DFT results

gas-phase reaction RhCp(C2Me2)(CO) → RhCp(CO) + butyne, C2Me2: 2-butyne, butyne: 2-butyne
functional: a collision-limit estimate on r2SCAN-D4//PBE0-D3(BJ)
remark: not checked against measurements; the program warned about an electronic state; a ground state's spin is unsure
log10 of an upper bound on the high-pressure rate constant in s⁻¹ (200 °C): -3.0
log10 of an upper bound on the high-pressure rate constant in s⁻¹ (300 °C): 0.8
log10 of an upper bound on the high-pressure rate constant in s⁻¹ (400 °C): 3.4

gas-phase reaction Ru(CO)4(NH3) → Ru(CO)3(NH3) + CO
functional: a collision-limit estimate on r2SCAN-D4//PBE0-D3(BJ)
remark: not checked against measurements
log10 of an upper bound on the high-pressure rate constant in s⁻¹ (200 °C): 3.9
log10 of an upper bound on the high-pressure rate constant in s⁻¹ (300 °C): 6.4
log10 of an upper bound on the high-pressure rate constant in s⁻¹ (400 °C): 8.2

the gas-phase reaction SnH3(NMe2) → SnH3 + NMe2
functional: a collision-limit estimate on PBE0-D3(BJ)
remark: not checked against measurements
log10 of an upper bound on the high-pressure rate constant in s⁻¹ (200 °C): -7.5
log10 of an upper bound on the high-pressure rate constant in s⁻¹ (300 °C): -3.0
log10 of an upper bound on the high-pressure rate constant in s⁻¹ (400 °C): 0.1

the gas-phase reaction ZnCl2(NH3) → ZnCl2 + NH3
functional: a collision-limit estimate on ωB97M-V//PBE0-D3(BJ)
remark: not checked against measurements
log10 of an upper bound on the high-pressure rate constant in s⁻¹ (200 °C): 6.1
log10 of an upper bound on the high-pressure rate constant in s⁻¹ (300 °C): 7.7
log10 of an upper bound on the high-pressure rate constant in s⁻¹ (400 °C): 8.8

gas-phase reaction [Bi(OEt)3]2 → 2 Bi(OEt)3
functional: a collision-limit estimate on PBE0-D3(BJ)
remark: not checked against measurements
log10 of an upper bound on the high-pressure rate constant in s⁻¹ (200 °C): 11.5

gas-phase reaction BiCl2(OSiMe3) → BiCl2 + OSiMe3
functional: a collision-limit estimate on CCSD(T)//PBE0-D3(BJ)
remark: not checked against measurements
log10 of an upper bound on the high-pressure rate constant in s⁻¹ (200 °C): -17.2
log10 of an upper bound on the high-pressure rate constant in s⁻¹ (300 °C): -10.7
log10 of an upper bound on the high-pressure rate constant in s⁻¹ (400 °C): -6.2

the gas-phase reaction ZrCl4(NCMe) → ZrCl4 + MeCN, NCMe: acetonitrile
functional: a collision-limit estimate on CCSD(T)//PBE0-D3(BJ)
remark: not checked against measurements
log10 of an upper bound on the high-pressure rate constant in s⁻¹ (200 °C): 9.7
log10 of an upper bound on the high-pressure rate constant in s⁻¹ (300 °C): 11.0
log10 of an upper bound on the high-pressure rate constant in s⁻¹ (400 °C): 11.9

the gas-phase reaction Sc(hmds)3 → Sc(hmds)2 + hmds, hmds: bis(trimethylsilyl)amido
functional: a collision-limit estimate on r2SCAN-D4//PBE0-D3(BJ)
remark: not checked against measurements
log10 of an upper bound on the high-pressure rate constant in s⁻¹ (200 °C): -25.9
log10 of an upper bound on the high-pressure rate constant in s⁻¹ (300 °C): -17.4
log10 of an upper bound on the high-pressure rate constant in s⁻¹ (400 °C): -11.5

gas-phase reaction Re(CO)4 → Re(CO)3 + CO
functional: a collision-limit estimate on ωB97M(2)//PBE0-D3(BJ)
remark: not checked against measurements
log10 of an upper bound on the high-pressure rate constant in s⁻¹ (200 °C): -4.3
log10 of an upper bound on the high-pressure rate constant in s⁻¹ (300 °C): -0.4
log10 of an upper bound on the high-pressure rate constant in s⁻¹ (400 °C): 2.4

gas-phase reaction InCpMe2 → InCpMe + Me
functional: a collision-limit estimate on CCSD(T)//PBE0-D3(BJ)
remark: not checked against measurements
log10 of an upper bound on the high-pressure rate constant in s⁻¹ (200 °C): -8.0
log10 of an upper bound on the high-pressure rate constant in s⁻¹ (300 °C): -3.3
log10 of an upper bound on the high-pressure rate constant in s⁻¹ (400 °C): 0.0

gas-phase reaction ZrCp2(NEtMe)2 → ZrCp2(NEtMe) + NEtMe
functional: a collision-limit estimate on PBE0-D3(BJ)
remark: not checked against measurements
log10 of an upper bound on the high-pressure rate constant in s⁻¹ (200 °C): -8.7
log10 of an upper bound on the high-pressure rate constant in s⁻¹ (300 °C): -3.5
log10 of an upper bound on the high-pressure rate constant in s⁻¹ (400 °C): 0.1

gas-phase reaction W(PF3)4 → W(PF3)3 + PF3
functional: a collision-limit estimate on ωB97M(2)//PBE0-D3(BJ)
remark: not checked against measurements
log10 of an upper bound on the high-pressure rate constant in s⁻¹ (200 °C): -0.7
log10 of an upper bound on the high-pressure rate constant in s⁻¹ (300 °C): 2.7
log10 of an upper bound on the high-pressure rate constant in s⁻¹ (400 °C): 5.1

the gas-phase reaction [Cd(OiPr)2]2 → 2 Cd(OiPr)2
functional: a collision-limit estimate on r2SCAN-D4//PBE0-D3(BJ)
remark: not checked against measurements
log10 of an upper bound on the high-pressure rate constant in s⁻¹ (200 °C): 3.1
log10 of an upper bound on the high-pressure rate constant in s⁻¹ (300 °C): 6.1
log10 of an upper bound on the high-pressure rate constant in s⁻¹ (400 °C): 8.1

gas-phase reaction Ni(OAc)2 → Ni(OAc) + OAc
functional: a collision-limit estimate on ωB97M-V//PBE0-D3(BJ)
remark: not checked against measurements; a ground state's spin is unsure
log10 of an upper bound on the high-pressure rate constant in s⁻¹ (200 °C): -26.0
log10 of an upper bound on the high-pressure rate constant in s⁻¹ (300 °C): -18.1
log10 of an upper bound on the high-pressure rate constant in s⁻¹ (400 °C): -12.5

gas-phase reaction GaMe3 → GaMe2 + Me
functional: a collision-limit estimate on ωB97M-V//PBE0-D3(BJ)
remark: not checked against measurements
log10 of an upper bound on the high-pressure rate constant in s⁻¹ (200 °C): -16.8
log10 of an upper bound on the high-pressure rate constant in s⁻¹ (300 °C): -10.7
log10 of an upper bound on the high-pressure rate constant in s⁻¹ (400 °C): -6.4

gas-phase reaction HfCp2(OtBu)2 → HfCp2(OtBu) + OtBu
functional: a collision-limit estimate on PBE0-D3(BJ)
remark: not checked against measurements
log10 of an upper bound on the high-pressure rate constant in s⁻¹ (200 °C): -23.7
log10 of an upper bound on the high-pressure rate constant in s⁻¹ (300 °C): -16.0
log10 of an upper bound on the high-pressure rate constant in s⁻¹ (400 °C): -10.5